DFT results

Ca2BN2F [Pnma], (0 0 1) facet, 14.9-Å-thick slab by r²SCAN+D4 -> ionization energy 4.66 eV
MgZnS2 [Pnma], (001) surface, 6.9 Å film by hybrid DFT (HSE06) -> ionization energy 6.85 eV
CsBr3 [R-3m], (11-20) facet, 6.4-Å-thick slab by DFT (r2SCAN) -> ionization energy 6.85 eV
CdO [P63/mmc], (0001) facet, 4.7-Å-thick slab by DFT-PBEsol -> ionization energy 5.47 eV